Calculated properties

formula & symmetry & case & functional & result \\
\hline
CsBeBrCl2 & Cc & +2.4% uniaxial strain along [100], other dimensions held & GGA-PBEsol & lowest zone-center optical phonon frequency (negative if imaginary) 35.75 cm-1; mean electronic dielectric constant ε_∞ 2.646; long-wavelength index of refraction (isotropic average) 1.627 \\
Ga6Si5 & R-3c & - & GGA-PBEsol & lowest zone-center optical phonon frequency (negative if imaginary) 42.03 cm-1 \\
MoNiAl2 & Fm-3m & +3% biaxial strain in the (001) plane, other dimensions held & LDA & lowest zone-center optical phonon frequency (negative if imaginary) 153.5 cm-1 \\
ordered Rb0.5Cs0.5TlBr0.5Cl1.5 & Pm & - & r²SCAN & lowest zone-center optical phonon frequency (negative if imaginary) 19.53 cm-1; mean electronic dielectric constant ε_∞ 3.017; long-wavelength index of refraction (isotropic average) 1.737 \\
Ni2AgGa2 & P-3m1 & on the lattice of Pt2AgGa2 & GGA-PBEsol & lowest zone-center optical phonon frequency (negative if imaginary) 84.34 cm-1 \\
W3Ni2 & C2/m & - & EAM (force field) & lowest zone-center optical phonon frequency (negative if imaginary) 101.7 cm-1 \\
CsIF6 & R-3 & - & r2SCAN+D3(BJ)-ATM & lowest zone-center optical phonon frequency (negative if imaginary) -75.98 cm-1; mean electronic dielectric constant ε_∞ 2.372; long-wavelength index of refraction (isotropic average) 1.540; Δn (n_e − n_o) 0.022 \\
ordered CdSn0.5Si0.5As2 & I-42m & +2.4% uniaxial strain along [100] & GGA-PBEsol & lowest zone-center optical phonon frequency (negative if imaginary) 43.87 cm-1 \\
MgCdVO4 & Cm & - & PET-OMat-S (machine-learned potential) & lowest zone-center optical phonon frequency (negative if imaginary) 88.78 cm-1 \\
2H-NbSe2 & - & +3% biaxial strain in the (0001) plane & HSE06+D3(BJ) & lowest zone-center optical phonon frequency (negative if imaginary) 20.65 cm-1 \\
AlTaO4 & Cmmm & - & LDA & lowest zone-center optical phonon frequency (negative if imaginary) 115.8 cm-1 \\
CsInBr3 & Imm2 & -4.5% biaxial strain in the (001) plane, other dimensions held & GGA-PBEsol & lowest zone-center optical phonon frequency (negative if imaginary) 19.56 cm-1; mean electronic dielectric constant ε_∞ 3.329; long-wavelength index of refraction (isotropic average) 1.824 \\
Zr2TiAu & P4/mmm & +1.6% biaxial strain in the (100) plane, other dimensions held & r²SCAN & lowest zone-center optical phonon frequency (negative if imaginary) 81.75 cm-1 \\
ScCoFeGe2 & I-4m2 & -2.25% biaxial strain in the (001) plane & r²SCAN & lowest zone-center optical phonon frequency (negative if imaginary) 142.4 cm-1 \\
Rb2TaSBr5 & I4mm & - & PET-OMAD-S (machine-learned potential) & lowest zone-center optical phonon frequency (negative if imaginary) 14.05 cm-1 \\
AgInTe2 & I-42d & -2.4% biaxial strain in the (100) plane, other dimensions held & MACE-MPA-0 (machine-learned potential) & lowest zone-center optical phonon frequency (negative if imaginary) 23.14 cm-1 \\
NaLi2Sb & R3m & - & PET-OMat-S (machine-learned potential) & lowest zone-center optical phonon frequency (negative if imaginary) 89.27 cm-1; direction-averaged lattice contribution to the thermal conductivity at 300 K 1.583 W/(m K); 300 K lattice thermal conductivity (LTC) transverse to the c axis 1.971 W/(m K); κ_L along the c axis at 300 K 0.807 W/(m K); isotopically pure lattice thermal conductivity κ_pure at 300 K, averaged over x, y and z 1.591 W/(m K) \\
In2Al3N3P2 & R3m & - & GGA-PBEsol & lowest zone-center optical phonon frequency (negative if imaginary) 44.03 cm-1 \\
ZrWSe4 & P2/m & - & r2SCAN+rVV10 & lowest zone-center optical phonon frequency (negative if imaginary) 77.02 cm-1 \\
ordered SrRu2SiAs0.5P0.5 & Amm2 & - & GGA-PBEsol & lowest zone-center optical phonon frequency (negative if imaginary) 120.1 cm-1 \\
Y6Zn3AlGa2 & Immm & +3.6% uniaxial strain along [001] & GGA-PBEsol & lowest zone-center optical phonon frequency (negative if imaginary) 55.92 cm-1 \\
CaMgPt2Al & I-4m2 & - & r²SCAN & lowest zone-center optical phonon frequency (negative if imaginary) 96.00 cm-1 \\
Ag2InSnSb2 & R3m & - & HSE & lowest zone-center optical phonon frequency (negative if imaginary) 31.95 cm-1 \\
NaAcPb2Se4 & I4/mmm & - & GGA-PBEsol & lowest zone-center optical phonon frequency (negative if imaginary) 38.49 cm-1 \\
ordered Ga0.5Al0.5P0.75Sb0.25 & R3m & - & PET-OMat-S (machine-learned potential) & lowest zone-center optical phonon frequency (negative if imaginary) 51.65 cm-1; direction-averaged lattice contribution to the thermal conductivity at 300 K 14.78 W/(m K); 300 K lattice thermal conductivity (LTC) transverse to the c axis 17.95 W/(m K); isotopically pure lattice thermal conductivity κ_pure at 300 K, averaged over x, y and z 15.08 W/(m K) \\
SrNiSi & P4/nmm & - & HISS & lowest zone-center optical phonon frequency (negative if imaginary) 60.09 cm-1 \\
ordered Al0.8Ga0.2 & I4/m & - & LDA & lowest zone-center optical phonon frequency (negative if imaginary) 133.4 cm-1 \\
Hf4CuGa & I422 & on the lattice of Ta4CuGa & GGA-PBEsol & lowest zone-center optical phonon frequency (negative if imaginary) 67.54 cm-1 \\
α-BaZrP2O8 & C2/m & - & r²SCAN & lowest zone-center optical phonon frequency (negative if imaginary) 42.70 cm-1; mean electronic dielectric constant ε_∞ 2.891; long-wavelength index of refraction (isotropic average) 1.700 \\
Ni2AuGa & Fm-3m & - & r²SCAN & lowest zone-center optical phonon frequency (negative if imaginary) 148.5 cm-1 \\
GaNbO4 & C2/m & - & PET-MAD-S 1.6 (machine-learned potential) & lowest zone-center optical phonon frequency (negative if imaginary) 105.9 cm-1 \\
Li2NaAuO & P4/mmm & - & SevenNet-l3i5+D3(BJ) (machine-learned potential) & lowest zone-center optical phonon frequency (negative if imaginary) 71.38 cm-1 \\